r2SCAN+rVV10 gives NpSc3Tl4Se8 (R-3m) an energy offset ΔE to the next same-spin valence band of 0.00 eV. r2SCAN+rVV10 predicts that USr2Se4 (Pbam) has an energy offset ΔE to the next same-spin valence band of 0.28 eV. DFT (r2SCAN) gives NpMgAg2S4 (P2/m) an energy offset ΔE to the next same-spin valence band of 0.28 eV. DFT (r2SCAN) predicts that AmScRa2O6 (Fm-3m) has an energy offset ΔE to the next same-spin valence band of 0.10 eV. r2SCAN+U gives NiHgRb2F6 (Fm-3m) an energy offset ΔE to the next same-spin valence band of 0.51 eV. r2SCAN+rVV10 gives NiCeRbS3 (Cmcm) an energy offset ΔE to the next same-spin valence band of 0.00 eV. DFT (r2SCAN) predicts that CsCuMgF6 (Imma) has an energy offset ΔE to the next same-spin valence band of 0.10 eV. r2SCAN+U predicts that NbCoLaCaO6 (Pc) has an energy offset ΔE to the next same-spin valence band of 0.00 eV. r2SCAN+U predicts that chromic fluoride (P4/mbm) has an energy offset ΔE to the next same-spin valence band of 0.00 eV. DFT (r2SCAN) predicts that Hf2NpBa3O9 (P-3m1) has an energy offset ΔE to the next same-spin valence band of 0.00 eV. r2SCAN+U predicts that MgMn2V2O8 (Amm2) has an energy offset ΔE to the next same-spin valence band of 0.00 eV. DFT (r2SCAN) gives GaAg2BaF8 (P-1) an energy offset ΔE to the next same-spin valence band of 0.32 eV.